Relaxed structures from a DFT study of Pb on Zn's site in ZnO (P63mc)

They can include metastable forms and reference structures, such as a clean host or a free molecule. Learned potentials proposed many of the starting structures, and made any amorphous part.

A periodic cell (O150PbZn149, charge +2), relaxed in HSE06:
300
Lattice="16.2469 0 0 -8.1234 14.0702 0 0 0 15.663" pbc="T T T"
Zn 8.117 4.67 0.012
Zn 11.378 4.67 0.012
Zn -3.238 7.498 0.027
Zn 6.486 7.498 0.027
Zn -1.605 10.324 0.012
Zn 4.853 10.324 0.012
Zn -6.5 13.147 0.027
Zn -3.235 13.148 0.012
Zn 6.483 13.148 0.012
Zn 9.747 7.412 0.082
Zn -4.795 10.365 0.082
Zn 8.043 10.365 0.082
O 0 1.874 1.974
O 3.248 1.874 1.974
O 6.497 1.877 1.974
O 9.747 1.88 1.973
O 12.998 1.877 1.974
O -1.627 4.693 1.974
O 1.624 4.691 1.971
O 4.875 4.693 1.974
O 8.124 4.7 1.987
O 11.371 4.7 1.987
O -3.257 7.509 1.998
O -0.003 7.505 1.974
O 3.251 7.505 1.974
O 6.505 7.509 1.998
O 9.747 7.511 2.02
O -4.88 10.315 2.019
O -1.634 10.315 1.987
O 1.624 10.318 1.974
O 4.882 10.315 1.987
O 8.128 10.315 2.019
O -6.5 13.125 1.998
O -3.258 13.127 1.987
O -0.003 13.131 1.973
O 3.251 13.131 1.973
O 6.505 13.127 1.987
Zn 1.624 0.947 2.609
Zn 4.873 0.943 2.606
Zn 8.123 0.938 2.6
Zn 11.371 0.938 2.6
Zn 14.622 0.943 2.606
Zn 9.747 3.748 2.61
Zn 0.001 3.753 2.6
Zn 3.247 3.753 2.6
Zn 6.494 3.75 2.606
Zn 13.001 3.75 2.606
Zn -1.618 6.562 2.61
Zn 1.624 6.565 2.6
Zn 4.866 6.562 2.61
Zn 8.113 6.56 2.647
Zn 11.381 6.56 2.647
Zn -3.239 9.376 2.647
Zn 0.003 9.378 2.606
Zn 3.245 9.378 2.606
Zn 6.487 9.376 2.647
Zn -4.873 12.206 2.647
Zn -1.621 12.197 2.61
Zn 1.624 12.195 2.6
Zn 4.869 12.197 2.61
Zn 8.121 12.206 2.647
Zn 9.747 9.381 2.671
O 1.624 0.939 4.591
O 4.872 0.939 4.587
O 8.122 0.939 4.582
O 11.373 0.939 4.582
O 14.623 0.939 4.587
O -0.001 3.753 4.583
O 3.248 3.753 4.583
O 6.497 3.754 4.587
O 9.747 3.752 4.591
O 12.997 3.754 4.587
O -1.625 6.567 4.591
O 1.624 6.566 4.583
O 4.873 6.567 4.591
O 8.128 6.57 4.624
O 11.367 6.57 4.624
O -3.255 9.383 4.624
O -0.002 9.379 4.587
O 3.249 9.379 4.587
O 6.503 9.383 4.624
O 9.747 9.381 4.647
O -4.875 12.189 4.624
O -1.625 12.195 4.591
O 1.624 12.194 4.582
O 4.873 12.195 4.591
O 8.123 12.189 4.624
Zn -0.001 1.881 5.211
Zn 3.249 1.881 5.211
Zn 6.5 1.876 5.207
Zn 9.747 1.872 5.207
Zn 12.995 1.876 5.207
Zn -1.622 4.688 5.211
Zn 1.624 4.691 5.207
Zn 4.87 4.688 5.211
Zn 8.121 4.678 5.218
Zn 11.373 4.678 5.218
Zn -3.24 7.499 5.226
Zn 0.003 7.503 5.211
Zn 3.244 7.503 5.211
Zn 6.487 7.499 5.226
Zn -1.614 10.324 5.218
Zn 1.624 10.321 5.207
Zn 4.862 10.324 5.218
Zn -6.5 13.145 5.226
Zn -3.24 13.14 5.218
Zn 0.004 13.135 5.207
Zn 3.244 13.135 5.207
Zn 6.488 13.14 5.218
Zn 9.747 7.5 5.261
Zn -4.871 10.321 5.261
Zn 8.119 10.321 5.261
O -0.001 1.878 7.197
O 3.249 1.878 7.197
O 6.5 1.875 7.192
O 9.747 1.874 7.193
O 12.995 1.875 7.192
O -1.624 4.689 7.197
O 1.624 4.691 7.194
O 4.872 4.689 7.197
O 8.122 4.682 7.204
O 11.373 4.682 7.204
O -3.242 7.5 7.212
O 0.001 7.504 7.197
O 3.247 7.504 7.197
O 6.49 7.5 7.212
O -1.618 10.322 7.204
O 1.624 10.321 7.192
O 4.866 10.322 7.204
O -6.5 13.142 7.212
O -3.243 13.137 7.204
O 0.002 13.134 7.193
O 3.246 13.134 7.193
O 6.491 13.137 7.204
O 9.747 7.508 7.265
O -4.878 10.317 7.266
O 8.126 10.317 7.265
Zn 4.876 0.949 7.815
Zn 8.124 0.938 7.814
Zn 11.371 0.938 7.814
Zn 14.619 0.949 7.815
Zn 1.624 0.956 7.823
Zn 6.49 3.745 7.815
Zn 9.747 3.741 7.817
Zn 13.004 3.745 7.815
Zn 0.002 3.754 7.817
Zn 3.246 3.754 7.817
Zn 8.1 6.546 7.812
Zn 11.395 6.546 7.812
Zn -1.61 6.558 7.823
Zn 1.624 6.563 7.817
Zn 4.858 6.558 7.823
Zn -3.221 9.371 7.812
Zn 0.009 9.378 7.815
Zn 3.239 9.378 7.815
Zn 6.469 9.371 7.812
Zn -4.868 12.225 7.812
Zn -1.615 12.201 7.817
Zn 1.624 12.196 7.814
Zn 4.863 12.201 7.817
Zn 8.116 12.225 7.812
Zn 9.747 9.381 7.853
O 1.624 0.946 9.814
O 4.872 0.947 9.804
O 8.123 0.939 9.802
O 11.372 0.939 9.802
O 14.622 0.947 9.804
O 6.49 3.749 9.804
O 9.747 3.749 9.807
O 13.005 3.749 9.804
O 0.001 3.754 9.805
O 3.246 3.754 9.805
O -1.619 6.563 9.814
O 1.624 6.564 9.805
O 4.867 6.563 9.814
O 8.103 6.551 9.815
O 11.392 6.551 9.815
O -3.227 9.371 9.815
O 0.006 9.376 9.804
O 3.241 9.376 9.804
O 6.475 9.371 9.815
O -4.871 12.22 9.815
O -1.623 12.196 9.807
O 1.624 12.195 9.802
O 4.87 12.196 9.807
O 8.119 12.22 9.815
O 9.747 9.381 9.946
Zn 9.747 7.434 10.307
Zn -4.814 10.354 10.307
Zn 8.061 10.354 10.307
Zn -0.004 1.885 10.427
Zn 3.251 1.885 10.427
Zn 6.502 1.874 10.422
Zn 9.747 1.868 10.425
Zn 12.993 1.874 10.422
Zn -1.62 4.684 10.427
Zn 1.624 4.691 10.426
Zn 4.867 4.684 10.427
Zn 8.115 4.659 10.419
Zn 11.38 4.659 10.419
Zn -3.23 7.493 10.427
Zn 0.008 7.503 10.427
Zn 3.24 7.503 10.427
Zn 6.477 7.493 10.427
Zn -1.594 10.328 10.419
Zn 1.624 10.324 10.422
Zn 4.842 10.328 10.419
Zn 0.007 13.137 10.425
Zn 3.241 13.137 10.425
Zn -6.5 13.157 10.427
Zn -3.226 13.155 10.419
Zn 6.474 13.155 10.419
O -0.003 1.873 12.417
O 3.251 1.873 12.417
O 6.505 1.873 12.41
O 9.747 1.87 12.412
O 12.99 1.873 12.41
O -1.63 4.69 12.417
O 1.624 4.691 12.415
O 4.877 4.69 12.417
O 8.123 4.662 12.411
O 11.372 4.662 12.411
O 9.747 7.413 12.401
O -3.261 7.511 12.427
O -0.002 7.508 12.417
O 3.25 7.508 12.417
O 6.509 7.511 12.427
O -1.601 10.333 12.411
O 1.624 10.327 12.41
O 4.848 10.333 12.411
O -4.795 10.365 12.401
O 8.043 10.365 12.401
O -6.5 13.12 12.427
O -3.225 13.147 12.412
O 0.005 13.136 12.412
O 3.243 13.136 12.412
O 6.473 13.147 12.411
Zn 8.127 0.936 13.042
Zn 11.368 0.936 13.042
Zn 1.624 0.965 13.045
Zn 4.885 0.962 13.044
Zn 14.609 0.962 13.044
Zn 6.484 3.731 13.044
Zn 13.011 3.731 13.044
Zn 0.002 3.754 13.04
Zn 3.245 3.754 13.04
Zn -1.603 6.554 13.045
Zn 1.624 6.563 13.04
Zn 4.851 6.554 13.045
Zn 0.025 9.38 13.044
Zn 3.223 9.38 13.044
Pb 9.747 9.381 12.99
Zn 1.624 12.2 13.042
Zn 9.747 3.725 13.051
Zn 8.03 6.468 13.078
Zn 11.465 6.468 13.078
Zn -3.118 9.349 13.078
Zn 6.366 9.349 13.078
Zn -1.602 12.209 13.05
Zn 4.849 12.209 13.05
Zn -4.836 12.324 13.078
Zn 8.084 12.324 13.078
O 1.624 0.929 15.027
O 4.871 0.937 15.027
O 8.121 0.94 15.026
O 11.374 0.94 15.026
O 14.624 0.936 15.027
O -0.001 3.752 15.023
O 3.249 3.752 15.023
O 6.498 3.756 15.027
O 9.747 3.761 15.033
O 12.996 3.756 15.027
O -1.634 6.571 15.027
O 1.624 6.567 15.023
O 4.882 6.571 15.027
O 8.126 6.576 15.036
O 11.368 6.576 15.036
O -3.26 9.379 15.036
O -0.004 9.379 15.027
O 3.252 9.379 15.027
O 6.508 9.379 15.036
O -4.881 12.187 15.036
O -1.632 12.191 15.033
O 1.624 12.193 15.026
O 4.88 12.191 15.032
O 8.129 12.187 15.036
O 9.747 9.381 15.068
Zn 0 1.882 15.656
Zn 3.248 1.882 15.656
Zn 6.499 1.876 15.657
Zn 9.747 1.872 15.655
Zn 12.996 1.876 15.657
Zn -1.621 4.689 15.657
Zn 1.624 4.691 15.652
Zn 4.868 4.689 15.657
Zn 0.003 7.501 15.656
Zn 3.245 7.501 15.656
Zn 1.624 10.32 15.657
Zn 0.003 13.135 15.655
Zn 3.245 13.135 15.655

A periodic cell (O150PbZn149, charge +1, net moment 1 μB), relaxed in HSE06:
300
Lattice="16.2469 0 0 -8.1234 14.0702 0 0 0 15.663" pbc="T T T"
Zn -0.011 1.887 0.006
Zn 3.249 1.881 0.014
Zn 6.509 1.887 0.006
Zn -3.246 7.49 0.006
Zn 9.743 7.49 0.006
Zn -1.621 10.316 0.014
Zn 8.119 10.316 0.014
Zn 0.014 13.136 0.006
Zn 6.483 13.136 0.006
Zn -4.875 10.243 0.088
Zn -6.565 13.17 0.087
Zn -3.185 13.17 0.088
O 0.002 1.876 1.986
O 3.249 1.873 1.993
O 6.496 1.876 1.986
O 9.747 1.876 1.976
O 12.998 1.876 1.976
O -1.626 4.69 1.979
O 1.624 4.69 1.978
O 4.873 4.69 1.978
O 8.123 4.69 1.979
O 11.372 4.691 1.976
O -3.249 7.507 1.986
O -0.001 7.505 1.978
O 3.249 7.504 1.978
O 6.498 7.505 1.978
O 9.747 7.507 1.986
O -4.875 10.308 2.041
O -1.628 10.32 1.993
O 1.624 10.318 1.978
O 4.874 10.318 1.978
O 8.126 10.32 1.993
O -6.509 13.138 2.04
O -3.241 13.138 2.041
O -0.002 13.131 1.986
O 3.249 13.133 1.979
O 6.5 13.131 1.986
Zn 8.126 0.94 2.608
Zn 11.372 0.94 2.603
Zn 14.618 0.94 2.608
Zn 1.621 0.955 2.642
Zn 4.876 0.955 2.642
Zn -0.001 3.757 2.606
Zn 3.249 3.759 2.607
Zn 6.498 3.757 2.606
Zn 9.749 3.752 2.603
Zn 12.996 3.752 2.603
Zn -1.621 6.564 2.606
Zn 1.625 6.567 2.605
Zn 4.872 6.567 2.605
Zn 8.119 6.564 2.606
Zn 11.372 6.563 2.608
Zn -3.237 9.37 2.642
Zn 0.005 9.377 2.607
Zn 3.249 9.379 2.605
Zn 6.492 9.377 2.607
Zn 9.734 9.37 2.642
Zn -4.875 12.195 2.642
Zn -1.609 12.188 2.642
Zn 1.628 12.192 2.606
Zn 4.869 12.192 2.606
Zn 8.107 12.188 2.642
O 1.623 0.94 4.62
O 4.875 0.94 4.62
O 8.125 0.939 4.59
O 11.372 0.938 4.586
O 14.62 0.939 4.59
O 0 3.754 4.589
O 3.249 3.756 4.59
O 6.497 3.754 4.589
O 9.747 3.752 4.586
O 12.997 3.752 4.586
O -1.623 6.566 4.589
O 1.625 6.567 4.588
O 4.873 6.567 4.588
O 8.121 6.566 4.589
O 11.372 6.564 4.59
O -3.249 9.379 4.62
O 0.002 9.379 4.59
O 3.249 9.38 4.588
O 6.495 9.379 4.59
O 9.747 9.379 4.62
O -4.875 12.195 4.627
O -1.623 12.195 4.62
O 1.625 12.193 4.589
O 4.872 12.193 4.589
O 8.121 12.195 4.62
Zn -0.011 1.883 5.218
Zn 3.249 1.889 5.223
Zn 6.508 1.883 5.218
Zn 9.751 1.878 5.212
Zn 12.993 1.878 5.212
Zn -1.627 4.69 5.211
Zn 1.624 4.694 5.215
Zn 4.874 4.694 5.215
Zn 8.124 4.69 5.211
Zn 11.372 4.686 5.212
Zn -3.249 7.492 5.218
Zn 0.002 7.503 5.215
Zn 3.249 7.504 5.213
Zn 6.496 7.502 5.215
Zn 9.746 7.492 5.218
Zn -4.875 10.315 5.239
Zn -1.615 10.312 5.223
Zn 1.627 10.317 5.215
Zn 4.87 10.317 5.215
Zn 8.112 10.312 5.223
Zn -6.502 13.134 5.239
Zn -3.247 13.134 5.239
Zn 0.01 13.138 5.218
Zn 3.249 13.134 5.211
Zn 6.487 13.138 5.218
O -0.009 1.882 7.202
O 3.249 1.888 7.206
O 6.507 1.882 7.202
O 9.75 1.878 7.197
O 12.994 1.878 7.197
O -1.627 4.689 7.196
O 1.624 4.692 7.2
O 4.874 4.692 7.2
O 8.124 4.689 7.196
O 11.372 4.688 7.197
O -3.249 7.494 7.202
O 0.001 7.503 7.2
O 3.249 7.504 7.199
O 6.496 7.503 7.2
O 9.747 7.494 7.202
O -4.875 10.318 7.236
O -1.616 10.313 7.206
O 1.626 10.318 7.2
O 4.872 10.318 7.2
O 8.113 10.313 7.206
O -6.5 13.133 7.236
O -3.25 13.133 7.236
O 0.009 13.137 7.202
O 3.249 13.134 7.196
O 6.489 13.137 7.202
Zn 8.13 0.943 7.823
Zn 11.372 0.939 7.82
Zn 14.614 0.943 7.822
Zn 1.619 0.96 7.808
Zn 4.878 0.96 7.808
Zn -0.002 3.76 7.821
Zn 3.249 3.765 7.828
Zn 6.5 3.76 7.821
Zn 9.748 3.752 7.82
Zn 12.996 3.752 7.82
Zn -1.62 6.561 7.821
Zn 1.626 6.568 7.823
Zn 4.872 6.567 7.823
Zn 8.117 6.561 7.821
Zn 11.372 6.558 7.823
Zn -3.234 9.366 7.808
Zn 0.01 9.374 7.828
Zn 3.249 9.378 7.823
Zn 6.487 9.374 7.828
Zn 9.731 9.366 7.808
Zn -4.875 12.194 7.838
Zn -1.605 12.188 7.808
Zn 1.631 12.192 7.821
Zn 4.866 12.192 7.821
Zn 8.102 12.188 7.808
O 8.125 0.94 9.81
O 11.372 0.938 9.806
O 14.619 0.94 9.81
O 1.621 0.965 9.8
O 4.876 0.965 9.8
O 0 3.761 9.807
O 3.249 3.76 9.816
O 6.498 3.761 9.807
O 9.748 3.752 9.806
O 12.997 3.752 9.806
O -1.618 6.563 9.807
O 1.626 6.567 9.81
O 4.872 6.567 9.81
O 8.115 6.563 9.807
O 11.372 6.564 9.81
O -3.228 9.365 9.8
O 0.006 9.377 9.816
O 3.249 9.378 9.81
O 6.492 9.377 9.816
O 9.726 9.365 9.8
O -1.601 12.183 9.8
O 1.631 12.19 9.807
O 4.866 12.19 9.807
O 8.098 12.183 9.8
O -4.875 12.194 9.874
Zn -4.875 10.261 10.333
Zn -6.549 13.161 10.333
Zn -3.2 13.161 10.333
Zn -0.015 1.892 10.426
Zn 3.249 1.89 10.43
Zn 6.512 1.892 10.426
Zn 9.752 1.879 10.431
Zn 12.992 1.879 10.431
Zn -1.628 4.689 10.429
Zn 1.622 4.696 10.433
Zn 4.876 4.696 10.433
Zn 8.126 4.689 10.429
Zn 11.372 4.685 10.431
Zn -3.244 7.484 10.426
Zn 0.003 7.5 10.433
Zn 3.249 7.504 10.432
Zn 6.494 7.5 10.433
Zn 9.741 7.484 10.426
Zn -1.613 10.312 10.43
Zn 1.63 10.318 10.433
Zn 4.868 10.318 10.433
Zn 8.111 10.312 10.43
Zn 0.02 13.137 10.426
Zn 3.249 13.136 10.429
Zn 6.477 13.137 10.426
O -0.031 1.905 12.415
O 3.249 1.871 12.428
O 6.528 1.905 12.415
O 9.754 1.88 12.417
O 12.99 1.88 12.417
O -1.631 4.687 12.415
O 1.624 4.691 12.422
O 4.874 4.691 12.422
O 8.128 4.687 12.415
O 11.372 4.683 12.417
O -3.24 7.464 12.415
O 0 7.504 12.422
O 3.249 7.504 12.419
O 6.497 7.504 12.422
O 9.737 7.464 12.415
O -4.875 10.132 12.356
O -1.63 10.321 12.428
O 1.625 10.318 12.422
O 4.872 10.318 12.422
O 8.127 10.321 12.428
O 0.039 13.144 12.415
O 3.249 13.139 12.415
O 6.458 13.144 12.415
O -6.661 13.226 12.356
O -3.089 13.226 12.356
Zn 8.14 0.948 13.047
Zn 11.372 0.941 13.044
Zn 14.605 0.948 13.047
Zn -0.009 3.776 13.049
Zn 3.249 3.768 13.047
Zn 6.507 3.776 13.049
Zn 9.75 3.751 13.044
Zn 12.994 3.751 13.044
Zn -1.609 6.547 13.049
Zn 8.107 6.547 13.049
Zn 11.372 6.547 13.047
Zn 1.628 6.569 13.045
Zn 4.87 6.569 13.045
Zn 0.013 9.373 13.047
Zn 3.249 9.376 13.045
Zn 6.484 9.373 13.047
Pb -4.875 12.194 13.04
Zn 1.649 12.19 13.049
Zn 4.849 12.19 13.049
Zn 1.583 1.034 13.063
Zn 4.914 1.034 13.063
Zn -3.187 9.297 13.063
Zn 9.685 9.297 13.063
Zn -1.522 12.182 13.063
Zn 8.019 12.182 13.063
O 1.624 0.934 15.038
O 4.874 0.934 15.038
O 8.119 0.936 15.033
O 11.372 0.937 15.03
O 14.625 0.936 15.033
O 3.249 3.745 15.032
O 0.001 3.754 15.034
O 6.496 3.754 15.034
O 9.746 3.753 15.03
O 12.998 3.753 15.03
O -1.623 6.567 15.034
O 1.625 6.567 15.03
O 4.873 6.567 15.03
O 8.121 6.567 15.034
O 11.372 6.57 15.033
O -3.254 9.383 15.038
O -0.007 9.384 15.032
O 3.249 9.38 15.03
O 6.504 9.384 15.032
O 9.752 9.383 15.038
O -1.629 12.197 15.038
O 1.624 12.192 15.034
O 4.873 12.192 15.034
O 8.127 12.197 15.038
O -4.875 12.195 15.233
Zn 9.75 1.878 15.656
Zn 12.994 1.878 15.656
Zn -1.627 4.69 15.66
Zn 1.626 4.694 15.659
Zn 4.872 4.694 15.659
Zn 8.124 4.69 15.66
Zn 11.372 4.688 15.656
Zn 0.003 7.504 15.659
Zn 3.249 7.504 15.658
Zn 6.494 7.504 15.659
Zn 1.626 10.315 15.659
Zn 4.871 10.315 15.659
Zn 3.249 13.134 15.66

A periodic cell (O150PbZn149), relaxed in HSE06:
300
Lattice="16.2469 0 0 -8.1234 14.0702 0 0 0 15.663" pbc="T T T"
Zn -0.007 1.883 -0.001
Zn 3.249 1.87 0.002
Zn 6.505 1.883 -0.001
Zn -1.627 4.689 0
Zn 8.125 4.689 0
Zn -3.247 7.495 -0.001
Zn 3.249 7.504 -0.001
Zn 9.744 7.495 -0.001
Zn -1.631 10.321 0.002
Zn 8.128 10.321 0.002
Zn 0.009 13.134 -0.001
Zn 3.249 13.134 0
Zn 6.488 13.134 -0.001
Zn -4.875 10.257 0.098
Zn -6.552 13.162 0.098
Zn -3.197 13.162 0.098
O -0.004 1.882 1.984
O 3.249 1.877 1.989
O 6.501 1.882 1.984
O 9.748 1.876 1.978
O 12.996 1.876 1.978
O -1.627 4.689 1.983
O 1.624 4.692 1.981
O 4.873 4.692 1.981
O 8.125 4.689 1.983
O 11.372 4.689 1.978
O -3.246 7.498 1.984
O 0.001 7.503 1.981
O 3.249 7.504 1.983
O 6.496 7.503 1.981
O 9.743 7.498 1.984
O -1.624 10.317 1.989
O 1.626 10.317 1.981
O 4.871 10.317 1.981
O 8.122 10.317 1.989
O 0.006 13.131 1.984
O 3.249 13.134 1.983
O 6.491 13.131 1.984
O -4.875 10.279 2.069
O -6.533 13.152 2.068
O -3.216 13.152 2.069
Zn 8.125 0.939 2.604
Zn 11.372 0.94 2.604
Zn 14.619 0.939 2.603
Zn 1.619 0.962 2.639
Zn 4.878 0.962 2.639
Zn -0.001 3.758 2.606
Zn 3.249 3.758 2.604
Zn 6.499 3.758 2.607
Zn 9.749 3.751 2.604
Zn 12.995 3.751 2.604
Zn -1.621 6.563 2.607
Zn 1.625 6.567 2.609
Zn 4.872 6.567 2.609
Zn 8.118 6.563 2.606
Zn 11.372 6.564 2.604
Zn -3.231 9.364 2.639
Zn 0.005 9.377 2.605
Zn 3.249 9.379 2.609
Zn 6.493 9.377 2.604
Zn 9.729 9.364 2.639
Zn -4.875 12.194 2.585
Zn -1.602 12.186 2.639
Zn 1.629 12.192 2.607
Zn 4.868 12.192 2.606
Zn 8.099 12.186 2.639
O 1.621 0.948 4.619
O 4.876 0.948 4.619
O 8.127 0.94 4.588
O 11.372 0.938 4.589
O 14.617 0.94 4.588
O 0 3.756 4.59
O 3.249 3.76 4.588
O 6.498 3.756 4.591
O 9.748 3.752 4.589
O 12.997 3.752 4.589
O -1.622 6.564 4.59
O 1.625 6.567 4.593
O 4.872 6.567 4.593
O 8.119 6.564 4.59
O 11.372 6.561 4.588
O -3.242 9.372 4.619
O 0.007 9.376 4.588
O 3.249 9.379 4.593
O 6.491 9.376 4.588
O 9.74 9.372 4.619
O -4.875 12.194 4.594
O -1.615 12.191 4.619
O 1.628 12.192 4.591
O 4.87 12.192 4.59
O 8.112 12.191 4.619
Zn -0.012 1.883 5.218
Zn 3.249 1.89 5.219
Zn 6.509 1.883 5.218
Zn 9.75 1.878 5.216
Zn 12.994 1.878 5.216
Zn -1.627 4.689 5.215
Zn 1.624 4.692 5.218
Zn 4.874 4.692 5.218
Zn 8.124 4.689 5.215
Zn 11.372 4.687 5.216
Zn -3.25 7.491 5.218
Zn 0.001 7.503 5.218
Zn 3.249 7.504 5.219
Zn 6.496 7.503 5.218
Zn 9.747 7.491 5.218
Zn -4.875 10.321 5.212
Zn -1.613 10.311 5.22
Zn 1.626 10.317 5.218
Zn 4.871 10.317 5.218
Zn 8.11 10.311 5.219
Zn -6.497 13.131 5.212
Zn -3.253 13.131 5.212
Zn 0.011 13.138 5.218
Zn 3.249 13.133 5.215
Zn 6.486 13.138 5.218
O -0.013 1.883 7.199
O 3.249 1.891 7.198
O 6.51 1.883 7.199
O 9.75 1.878 7.2
O 12.994 1.878 7.2
O -1.627 4.689 7.199
O 1.624 4.692 7.202
O 4.873 4.692 7.202
O 8.124 4.689 7.199
O 11.372 4.687 7.2
O -3.25 7.49 7.199
O 0.001 7.503 7.202
O 3.249 7.504 7.204
O 6.496 7.503 7.202
O 9.747 7.49 7.199
O -4.875 10.317 7.208
O -1.612 10.311 7.198
O 1.626 10.317 7.202
O 4.871 10.317 7.202
O 8.11 10.311 7.198
O -6.5 13.133 7.208
O -3.249 13.133 7.208
O 0.011 13.139 7.199
O 3.249 13.134 7.199
O 6.486 13.139 7.199
Zn 8.128 0.941 7.828
Zn 11.372 0.938 7.825
Zn 14.616 0.941 7.828
Zn 1.621 0.953 7.798
Zn 4.876 0.952 7.798
Zn -0.002 3.757 7.826
Zn 3.249 3.76 7.834
Zn 6.499 3.757 7.826
Zn 9.748 3.752 7.825
Zn 12.997 3.752 7.825
Zn -1.622 6.563 7.826
Zn 1.625 6.566 7.828
Zn 4.873 6.566 7.828
Zn 8.119 6.563 7.826
Zn 11.372 6.56 7.828
Zn -3.239 9.37 7.798
Zn 0.006 9.376 7.834
Zn 3.249 9.379 7.828
Zn 6.491 9.376 7.834
Zn 9.736 9.37 7.798
Zn -4.875 12.194 7.826
Zn -1.611 12.189 7.798
Zn 1.628 12.193 7.826
Zn 4.869 12.193 7.826
Zn 8.109 12.189 7.798
O 8.124 0.939 9.812
O 11.372 0.939 9.81
O 14.62 0.939 9.812
O 1.623 0.971 9.779
O 4.875 0.97 9.779
O -0.001 3.76 9.809
O 3.249 3.76 9.819
O 6.498 3.76 9.809
O 9.748 3.752 9.81
O 12.996 3.752 9.81
O -1.619 6.562 9.809
O 1.625 6.567 9.814
O 4.872 6.567 9.814
O 8.116 6.562 9.809
O 11.372 6.565 9.812
O -3.222 9.363 9.779
O 0.007 9.376 9.819
O 3.249 9.379 9.814
O 6.491 9.376 9.819
O 9.72 9.363 9.779
O -4.875 12.194 9.835
O -1.597 12.179 9.779
O 1.631 12.19 9.809
O 4.866 12.19 9.809
O 8.094 12.179 9.779
Zn -4.875 10.266 10.349
Zn -6.545 13.158 10.349
Zn -3.205 13.158 10.349
Zn -0.005 1.884 10.432
Zn 3.249 1.88 10.43
Zn 6.502 1.884 10.432
Zn 9.749 1.877 10.437
Zn 12.995 1.877 10.437
Zn -1.627 4.689 10.435
Zn 1.622 4.692 10.438
Zn 4.876 4.693 10.439
Zn 8.125 4.689 10.435
Zn 11.372 4.688 10.437
Zn -3.245 7.496 10.432
Zn 0 7.501 10.439
Zn 3.249 7.504 10.436
Zn 6.497 7.501 10.439
Zn 9.743 7.496 10.433
Zn -1.622 10.316 10.431
Zn 1.627 10.319 10.439
Zn 4.87 10.319 10.439
Zn 8.119 10.316 10.43
Zn 0.008 13.132 10.433
Zn 3.249 13.134 10.435
Zn 6.489 13.132 10.432
O -4.874 10.043 12.307
O -6.738 13.27 12.307
O -3.012 13.269 12.308
O -0.038 1.923 12.417
O 3.249 1.874 12.427
O 6.535 1.922 12.417
O 9.755 1.88 12.421
O 12.989 1.88 12.421
O -1.63 4.687 12.419
O 1.626 4.695 12.427
O 4.871 4.695 12.427
O 8.127 4.688 12.419
O 11.372 4.681 12.421
O -3.228 7.448 12.417
O 9.726 7.449 12.417
O 0.005 7.504 12.427
O 3.249 7.504 12.422
O 6.493 7.504 12.427
O -1.627 10.319 12.427
O 1.627 10.314 12.427
O 4.87 10.314 12.427
O 8.124 10.319 12.427
O 0.058 13.141 12.417
O 3.249 13.137 12.419
O 6.439 13.141 12.417
Zn 8.132 0.943 13.041
Zn 11.372 0.939 13.046
Zn 14.612 0.943 13.041
Zn 1.578 1.006 13.048
Zn 4.919 1.006 13.048
Zn 3.249 3.757 13.048
Zn 9.748 3.751 13.046
Zn 12.996 3.751 13.046
Zn 1.629 6.569 13.05
Zn 4.868 6.569 13.05
Zn 11.372 6.555 13.041
Zn -3.214 9.306 13.048
Zn 9.711 9.306 13.048
Zn 0.004 9.377 13.048
Zn 3.249 9.374 13.05
Zn 6.494 9.378 13.048
Zn -1.543 12.199 13.048
Zn 8.041 12.2 13.048
Zn -0.007 3.778 13.054
Zn 6.504 3.778 13.054
Zn -1.606 6.548 13.054
Zn 8.104 6.548 13.054
Pb -4.875 12.194 13.089
Zn 1.649 12.187 13.054
Zn 4.848 12.187 13.054
O 1.619 0.934 15.037
O 4.879 0.934 15.037
O 8.122 0.937 15.032
O 11.372 0.937 15.033
O 14.622 0.938 15.032
O 3.249 3.746 15.036
O 0.001 3.757 15.04
O 6.497 3.757 15.04
O 9.746 3.753 15.033
O 12.998 3.753 15.033
O -1.62 6.565 15.04
O 1.626 6.567 15.036
O 4.872 6.567 15.036
O 8.118 6.565 15.04
O 11.372 6.567 15.032
O -3.256 9.377 15.037
O -0.006 9.383 15.036
O 3.249 9.378 15.036
O 6.504 9.383 15.036
O 9.753 9.377 15.037
O -1.626 12.2 15.037
O 1.628 12.19 15.04
O 4.87 12.19 15.04
O 8.123 12.2 15.037
O -4.874 12.194 15.429
Zn 9.748 1.876 15.655
Zn 12.996 1.876 15.655
Zn 1.627 4.692 15.66
Zn 4.87 4.692 15.66
Zn 11.372 4.689 15.655
Zn 0.002 7.506 15.66
Zn 6.495 7.506 15.66
Zn 1.624 10.315 15.66
Zn 4.874 10.315 15.66
